Calculated properties

Si(100)-(2×1):Br with one Br per dimer Si atom, recoil ejection of Si from the surface, kick along the outward normal to the Si atom, which has 4 Si-Si bonds to the surface and lies 3.31 Å below the highest atom, 1.18 nm² cell at 0 K, one trajectory after a recoil of 17.93 eV | r2SCAN molecular dynamics | outward normal displacement of Si at t = 44.91 fs 3.55 Å | outward normal displacement of Si at t = 55.17 fs 4.05 Å | outward normal displacement of Si at t = 65.16 fs 4.54 Å | outward normal displacement of Si at t = 75.88 fs 5.03 Å | outward normal displacement of Si at t = 87.8 fs 5.52 Å | outward normal displacement of Si at t = 100.85 fs 6.01 Å